First-principles data

K2CuAgHf2S6 (Amm2) / PBEsol / E_form: -1.25 eV atom⁻¹
orthorhombic PtCo₂PdNi₄ (Pmmm) / LDA / E_form: 0.02 eV atom⁻¹
tetragonal InBPSb (P-4m2) / r2SCAN / E_form: 0.18 eV atom⁻¹
monoclinic CsCdTlP₂ (C2/m) / PET-MAD-S 1.6 (machine-learned potential) / E_form: -0.25 eV atom⁻¹
rhombohedral ZnAg₂Mn₂O₆ (R-3) / r2SCAN / E_form: -1.43 eV atom⁻¹
CaCoF6 (R-3m) / PBEsol (remark: doubtful) / E_form: -2.47 eV atom⁻¹
tetragonal HfPdAu (I4mm) / HSE06 / E_form: -0.88 eV atom⁻¹
tetragonal PbMgS₂ (I-42d) / r2SCAN / E_form: -1.01 eV atom⁻¹
orthorhombic ordered GeS₀.₅Te₀.₅ (Pmc2₁) / MACE-MPA-0 (machine-learned potential) (remark: doubtful: it relaxed to a cell whose proportions differ from the given one's by over 8%) / E_form: -0.10 eV atom⁻¹
Co6NiGe2Si2 (P3m1) / r2SCAN / E_form: -0.17 eV atom⁻¹
trigonal InGa₅AsSb₅ (P3m1) / rSCAN (remark: doubtful: it includes the strain energy of another functional's geometry) / E_form: -0.28 eV atom⁻¹
monoclinic LiSeAsTe (Cm) / LDA (remark: doubtful: it includes the strain energy of another functional's geometry) / E_form: -0.39 eV atom⁻¹
V4WC4N (R-3m) / r2SCAN / E_form: -0.55 eV atom⁻¹
monoclinic C₂₆H₁₆S₂ (P2/c) / SevenNet-0+D3(BJ) (machine-learned potential) (remark: doubtful: it relaxed to a cell whose proportions differ from the given one's by over 8%) / E_form: -0.04 eV atom⁻¹
tetragonal ordered MgSe₀.₈Te₀.₂ (I4/mmm) / WC (remark: doubtful: it includes the strain energy of another functional's geometry) / E_form: -1.16 eV atom⁻¹
tetragonal Ni₅SnSb (P4/mmm) / r2SCAN / E_form: -0.10 eV atom⁻¹
tetragonal ordered Cd₀.₂Hg₀.₈S (I-4) / r2SCAN / E_form: -0.31 eV atom⁻¹
tetragonal Hf₂ZrSiO₈ (P-42m) / WC (remark: doubtful: it includes the strain energy of another functional's geometry) / E_form: -3.56 eV atom⁻¹
trigonal Sr₃In₃Ge₂NbO₁₄ (P321) / MACE-MPA-0 (machine-learned potential) / E_form: -2.34 eV atom⁻¹
orthorhombic ordered Mg₀.₆₂₅Zn₀.₃₇₅ (Cmmm) / HSE06 (remark: doubtful: it includes the strain energy of another functional's geometry) / E_form: -0.02 eV atom⁻¹
rhombohedral InB₃N₄ (R3m) / PET-OMAD-S (machine-learned potential) / E_form: -0.44 eV atom⁻¹
MnPd2 (Cmcm) / LDA (remark: not the ground state; doubtful: it includes the strain energy of another functional's geometry) / E_form: 0.04 eV atom⁻¹
monoclinic NaAlAs (C2/m) / PBEsol / E_form: -0.39 eV atom⁻¹
rhombohedral Mn₂Ni₃AlS₈ (R-3m) / PET-OMat-S (machine-learned potential) / E_form: -0.52 eV atom⁻¹